{"formula": "GeIrMg2", "sg": "P6_3/mmc", "xc": "r2SCAN meta-GGA", "interband part of Im ε(ω) at a photon energy of 3 eV": 9.0, "interband part of Im ε(ω) at a photon energy of 5 eV": 9.5}
{"formula": "Ga2La4Sn5", "sg": "P2/m", "xc": "r2SCAN meta-GGA", "interband part of Im ε(ω) at a photon energy of 0.5 eV": 40, "interband part of Im ε(ω) at a photon energy of 0.75 eV": 33, "interband part of Im ε(ω) at a photon energy of 1 eV": 34, "interband part of Im ε(ω) at a photon energy of 1.25 eV": 33, "interband part of Im ε(ω) at a photon energy of 1.5 eV": 27, "interband part of Im ε(ω) at a photon energy of 2 eV": 19}
{"formula": "GeLa8S3Se4", "sg": "R-3m", "xc": "r2SCAN+rVV10", "interband part of Im ε(ω) at a photon energy of 3 eV": 4.0, "interband part of Im ε(ω) at a photon energy of 5 eV": 6.5}
{"formula": "Au2PdSr2", "sg": "C2/m", "xc": "r2SCAN meta-GGA", "interband part of Im ε(ω) at a photon energy of 3 eV": 7.7, "interband part of Im ε(ω) at a photon energy of 5 eV": 4.2}
{"formula": "Hf2In3", "sg": "Fdd2", "xc": "r2SCAN meta-GGA", "interband part of Im ε(ω) at a photon energy of 3 eV": 17, "interband part of Im ε(ω) at a photon energy of 5 eV": 12}
{"formula": "N4Pa3Se", "sg": "P4/mmm", "xc": "r2SCAN meta-GGA", "interband part of Im ε(ω) at a photon energy of 3 eV": 10, "interband part of Im ε(ω) at a photon energy of 5 eV": 8.8}
{"formula": "S5SeY5", "sg": "C2/m", "xc": "r2SCAN meta-GGA", "interband part of Im ε(ω) at a photon energy of 0.5 eV": 8.6, "interband part of Im ε(ω) at a photon energy of 0.75 eV": 15, "interband part of Im ε(ω) at a photon energy of 1 eV": 10, "interband part of Im ε(ω) at a photon energy of 1.25 eV": 4.5, "interband part of Im ε(ω) at a photon energy of 1.5 eV": 2.9, "interband part of Im ε(ω) at a photon energy of 2 eV": 1.0}
{"formula": "CuMnPd2", "sg": "I4/mmm", "xc": "r2SCAN meta-GGA", "interband part of Im ε(ω) at a photon energy of 3 eV": 12, "interband part of Im ε(ω) at a photon energy of 5 eV": 5.2}
{"formula": "Nb2Se", "sg": "C2/m", "xc": "r2SCAN meta-GGA", "interband part of Im ε(ω) at a photon energy of 3 eV": 16, "interband part of Im ε(ω) at a photon energy of 5 eV": 11}
{"formula": "Sc2TiZn3", "sg": "P4/mmm", "xc": "r2SCAN meta-GGA", "interband part of Im ε(ω) at a photon energy of 3 eV": 12, "interband part of Im ε(ω) at a photon energy of 5 eV": 6.4}
{"formula": "CaNaNi", "sg": "P-3m1", "xc": "r2SCAN meta-GGA", "interband part of Im ε(ω) at a photon energy of 3 eV": 5.3, "interband part of Im ε(ω) at a photon energy of 5 eV": 1.6}
{"formula": "Zr4InN", "sg": "P2/m", "xc": "r2SCAN meta-GGA", "interband part of Im ε(ω) at a photon energy of 0.5 eV": 63, "interband part of Im ε(ω) at a photon energy of 0.75 eV": 48, "interband part of Im ε(ω) at a photon energy of 1 eV": 37, "interband part of Im ε(ω) at a photon energy of 1.25 eV": 28, "interband part of Im ε(ω) at a photon energy of 1.5 eV": 25, "interband part of Im ε(ω) at a photon energy of 2 eV": 18}